DFT results

At the evGW0@r2SCAN level, SnCdSe2 [P3m1] shows a computed smallest direct gap of 1.322 eV.

According to r2SCAN, FeSbO4 [I41md] (+1.2% biaxial strain in the (001) plane) has a computed smallest direct gap of 1.446 eV.

According to SCAN, Mg2LaTaO6 [No. 12] has a computed smallest direct gap of 3.747 eV.

According to DD-r2SCANH+SOC, CI2OS [P21/c] has a computed smallest direct gap of 2.958 eV.

At the HSE06 level, PbBeZn2Se4 [No. 156] shows a computed smallest direct gap of 1.894 eV and a hole mass (harmonic mean over directions) of 0.448 m_e.

At the HSE06 level, InAl4P4Sb [No. 160] (+2% equibiaxial strain in (0001)) shows a computed smallest direct gap of 1.353 eV, a hole mass (harmonic mean over directions) of 0.288 m_e, an energy relative to the unstrained cell of 9.241 meV/atom and a mean in-plane stress, positive in tension of 3.134 GPa.

At the HLE17 level, CsAg2CdF5 [Immm] shows a computed smallest direct gap of 3.400 eV.

At the HSEsol level, Ba2AlAgO4 [No. 123] shows a computed smallest direct gap of 3.250 eV.

According to HSE06, BaAg2SiSe2Te2 [Fmm2] (+3% uniaxial strain along [001], other dimensions held) has a computed smallest direct gap of 1.618 eV, an energy relative to the unstrained cell of 2.699 meV/atom and a uniaxial stress, positive in tension of 1.008 GPa.

At the HSE06 level, Ca4Mg2As2BiSb [No. 8] (+0.5% strain applied along the [001] axis) shows a computed smallest direct gap of 1.646 eV.

According to HSE06+D3(BJ), C10H8Br2Cl2N2Pt [P-1] has a computed smallest direct gap of 3.372 eV.

At the LDA level, Rb4In4As3P [P1] shows a computed smallest direct gap of 0.519 eV.

At the HSE06 level, M'-lutetium orthotantalate [No. 13] (-0.75% equibiaxial strain in (010)) shows a computed smallest direct gap of 6.058 eV.

According to rev-vdW-DF2, TiPt2S3Se3 [P3m1] (-1.6% biaxial strain in the (0001) plane) (remark: doubtful: the gap is so narrow that the bands may be crossed or inverted) has a computed smallest direct gap of 0.266 eV.

At the PBEsol+D3(BJ) level, C16H10HgN4O2 [No. 2] (at a pressure of 2 GPa) shows a computed smallest direct gap of 1.595 eV.

At the MS-PBEl level, Ag2Al2S3Te [C2] shows a computed smallest direct gap of 1.965 eV.

At the GLLB-SC level, RbKOsO2F4 [No. 8] (at a pressure of 8 GPa) shows a computed smallest direct gap of 2.693 eV.

According to HSE06, SiN [Pnnm] (at 8 GPa) has a computed smallest direct gap of 3.154 eV.

At the HSE06 level, chalcopyrite MgSiP2 [I-42d] shows a computed smallest direct gap of 2.013 eV. Experimentally, MgSiP2 (I-42d) has a band gap of 2.03 eV (chalcopyrite).

At the PBEsol level, CdMg3S3Se [No. 38] shows a computed smallest direct gap of 1.907 eV.

According to HLE17, NaSc2AsO6 [R3] has a computed smallest direct gap of 3.858 eV.

According to HSE06+D3, SrSb4O6Br2 [No. 139] (-0.75% equibiaxial strain in (001)) has a computed smallest direct gap of 1.639 eV, an energy relative to the unstrained cell of 1.332 meV/atom and a mean in-plane stress, positive in tension of -1.529 GPa.

At the HSE06+D3 level, CBrN [No. 59] (-0.8% equibiaxial strain in (010)) shows a computed smallest direct gap of 6.515 eV, an energy relative to the unstrained cell of 0.472 meV/atom and a mean in-plane stress, positive in tension of -0.275 GPa.

At the HSE06 level, CsLaSi2O6 [No. 123] shows a computed smallest direct gap of 2.973 eV.